Simulation summary

* conversion of adsorbed HCOOH to adsorbed COOH plus adsorbed hydrogen on Ru(0001) covered beforehand by 0.6 p-cymene per nm², 1.59 nm² cell, cymene: p-cymene: optB88-vdW//rev-vdW-DF2 (remark: the same calculation in rev-vdW-DF2 missed its lab check on clean surfaces' barriers; any barrier to entering the layer is left out) E_a,app (from the gas-phase reactant) -0.48 eV
* H abstraction, Mo((CH3)3CN)2(N(CH3)2)2(ads) → Mo(CH3C(CH2)(CH3)N)((CH3)3CN)(N(CH3)2)2(ads) + H(ads), on Mo(110) with 14.3 Al atoms/nm² preadsorbed, surface cell area 1.75 nm²: RPBE//rev-vdW-DF2 E_a,app (from the gas-phase reactant) 2.42 eV, transition-state energy relative to that on the clean surface, both referenced to the gas phase 1.91 eV